short-circuited metal-ferroelectric-metal capacitor with (001)-oriented Pca21 Hf0.5Zr0.5O2 and RuAl(110) electrodes, 8 cation planes thick, ordered alloy, CsCl-type RuAl strained to fit the film, abrupt single-domain model, polarization counted from cubic fluorite, with 1 O added for each outermost cation at its top interface, polarized toward the top interface, planes counted from the interface that the polarization points away from
functional: r2SCAN+rVV10
remark: not checked against measurements
out-of-plane component of the cation–anion relative polar displacement for cation layer 8: 0.20 Å